DFT results

In experiments on the (110) surface of GaP (F-43m), the electron affinity is 3.45 eV (single crystal, (110) face, cleaved surface, approximate preliminary value, photoemission). We ran DFT (PBEsol) on a zinc-blende GaP(110) slab (15.4-Å-thick slab) and found that its electron affinity is 4.31 eV. When the (110) face of sinoite (Si2N2O) (4.7-Å-thick slab) is calculated with PBE+D4, the electron affinity is 3.39 eV. We ran HSE06@PBE on a sheet of 1T-HfS2 (2-layer stack) and found that its electron affinity is 4.76 eV. We ran DFT (r2SCAN) on a sheet of WSe2 and found that its electron affinity is 3.69 eV. In experiments on ZrO2 (phase not stated), the electron affinity is 2.5 eV. We ran DFT (PBE) on the (100) surface of ZrO2 (Pca21) (7.9 Å film) (remark: doubtful: the cells may differ in a second way, such as a distortion that only some of them made, so their differences needn't come from the stated change) and found that its electron affinity is 3.66 eV. We ran DFT-LDA on a sheet of Pt3SSe5 (R3, rhombohedral) (1 ML) (remark: doubtful) and found that its electron affinity is 4.69 eV. When a (11-20) film of AlBAs2 (around 9 Å thick, {110} surface in the parent cubic setting, substitutional Sb on the outermost As sites) is calculated with LAK, the electron affinity is 4.16 eV. When a sheet of Sn7ZnO8 (Cm, monoclinic) (2-layer stack) is calculated with PBE+D3(BJ) (remark: doubtful), the electron affinity is 3.54 eV.